{"compound": "CeLi8O6", "space_group": "R-3", "method": "r2SCAN meta-GGA", "mean Bader charge (Li) [e]": 0.88, "mean Bader charge (Ce) [e]": 2.25, "mean Bader charge (O) [e]": -1.55}
{"compound": "V2AmEuO8", "space_group": "I-4m2", "method": "r2SCAN meta-GGA", "nearest neighbours (V–O) [Å]": 1.71, "nearest neighbours (Am–O) [Å]": 2.37, "nearest neighbours (Eu–O) [Å]": 2.38}
{"compound": "C16H16Se2", "space_group": "P21/c", "method": "r2SCAN+rVV10", "mean electron mass [m_e]": 3.00}
{"compound": "TiInSbO6", "space_group": "P-31c", "method": "r2SCAN meta-GGA", "mean Bader charge (In) [e]": 2.07, "mean Bader charge (Ti) [e]": 2.36, "mean Bader charge (Sb) [e]": 3.08, "mean Bader charge (O) [e]": -1.25}
{"compound": "SnAu4Pd4", "space_group": "I4/mmm", "method": "r2SCAN meta-GGA", "mean interband ε2 from 800 to 2500 nm": 39}
{"compound": "Sc8As3SeS4", "space_group": "R-3m", "method": "r2SCAN meta-GGA", "mean Bader basin volume (Sc) [Å³]": 11.0, "mean Bader basin volume (As) [Å³]": 28.8, "mean Bader basin volume (Se) [Å³]": 28.3, "mean Bader basin volume (S) [Å³]": 25.7}
{"compound": "AuYOSe", "space_group": "Cmme", "method": "r2SCAN meta-GGA", "hole mass (along b) [m_e]": 0.12, "hole mass (along a) [m_e]": 2.7}
{"compound": "Ac2SeCl2", "space_group": "R-3m", "method": "r2SCAN+rVV10", "volume [Å³/atom]": 31.4}